Simulation summary

When Ce1 O6 Th2 in Immm (-1.6% uniaxial strain along [001]) is calculated with r2SCAN, the distance from cerium to the furthest atom in its first coordination sphere is 2.401 Å.